Simulation summary

Crystal, Symmetry, Case, Theory, Lowest optical phonon frequency at Γ (imaginary shown as negative) [1/cm]
ordered Nb₀.₇₅Ta₀.₂₅O₂, Cmmm, -, SevenNet-0 (machine-learned potential), 63.56
rutile SnO₂, P4₂/mnm, under biaxial strain of -2% in the (001) plane, SevenNet-l3i5 (machine-learned potential), 89.41
GaN, -, under biaxial strain of +1.6% in the (10-10) plane, PET-OMAD-S+D3(BJ) (machine-learned potential), 130.4
Ba₃WO₆, R-3, -, PET-MAD-S 1.6+D3(BJ) (machine-learned potential), 66.05
CuAlTe2, I-42d, -, PBEsol, 54.09
In₂AlP₂Sb, I-4m2, -, LDA, 43.66
HfZrN2, P4/mmm, -1% uniaxial strain along [100], PBEsol, 177.6
RuNi, P4/mmm, -, r²SCAN, 184.9
SrAl₄, I4/mmm, under biaxial strain of +1.6% in the (100) plane, PET-MAD-S 1.6 (machine-learned potential), 85.55
KOs₂S₆, Fd-3m, -, PET-OMat-S (machine-learned potential), -134.9
MoFeB, P-62m, -, MACE-MPA-0 (machine-learned potential), 134.8
ordered In₀.₇₅Ga₀.₂₅As, R3m, under biaxial strain of -0.8% in the (0001) plane, PBEsol, 35.08
Hf2Nb, P-3m1, -, PET-OMat-S (machine-learned potential), -68.03
cuprite (Cu₂O), -, -1.5% [001] uniaxial strain, rigid-ion Morse (force field), -38.33
Sc₄YN₅, C2/m, -, r²SCAN, 179.3
ordered Cd₀.₅Hg₀.₅S₀.₅Te₀.₅, P3m1, +1% [0001] uniaxial strain, PBE, 23.99